Computed values

fully quasi-harmonic phonons in HSE06 (with r2SCAN's k-mesh correction) predicts that barium zincate (P3121) has an α_V/3 (300 K, full QHA, HSE06) of 10.9 ppm/K.

r2SCAN+rVV10 predicts that the Li-Sn-Bi compound Li5Sn2Bi (P-3m1) has a density of 4.79 g cm⁻³, a signed distance to the hull of all other phases (positive above) of 72 meV atom⁻¹, a cohesive energy (E_coh) of 2.61 eV per atom and a DOS at the Fermi level of 0.11 per eV per atom.